Simulation summary

wurtzite GaN (space group P63mc), Sn on Ga's site next to a vacancy of Ga, charge 0, spin 1, about Cs symmetry by DD-PBE0 on HSE06 geometries → net spin magnetization summed over all Ga sites -0.02 electrons, net spin magnetization summed over all N sites 2.02 electrons, net spin magnetization summed over all Sn sites 0.00 electrons